C11H8N2 (Fdd2)
functional: HSE
calculated E_gap: 3.86 eV

Rb2CuTaSe4 (Fddd)
functional: r2SCAN+rVV10
shear elastic modulus: 9.5 GPa
elastic modulus (E): 24.8 GPa
Poisson's ratio (μ): 0.31
volumetric mass density: 5.02 g/cc
bulk modulus (K): 19.8 GPa
elastic anisotropy (universal index): 2.9

ThRu2GeSi (I4mm)
functional: r²SCAN
resistivity × MFP, worst axis: 21.5 ×10⁻¹⁶ Ω m²

La7Pd2S2 (Imm2)
functional: r²SCAN
⟨V_Bader⟩(La): 28.0 Å3
⟨V_Bader⟩(Pd): 31.9 Å3
⟨V_Bader⟩(S): 27.9 Å3

ordered YGa4.5Al0.5 (P4/mmm)
functional: r²SCAN
imaginary dielectric function ε2 (interband only) at 0.5 eV: 174
imaginary dielectric function ε2 (interband only) at 0.75 eV: 97
imaginary dielectric function ε2 (interband only) at 1 eV: 80
imaginary dielectric function ε2 (interband only) at 1.25 eV: 61
imaginary dielectric function ε2 (interband only) at 1.5 eV: 55
imaginary dielectric function ε2 (interband only) at 2 eV: 33

Sr2CuO4 (I4/mmm)
functional: r²SCAN
energy width ΔE of the hyperbolic window: 0.88 eV
mean imaginary dielectric constant ε₂ due to interband transitions at wavelengths of 800 to 2500 nm: 6.3

CsPbInCl6 (P312)
functional: r2SCAN+rVV10
energy separation ΔE to the next valence band: 0.71 eV

K3IrF8 (I4/mmm)
functional: r²SCAN
E_coh (SOC): 3.72 eV atom⁻¹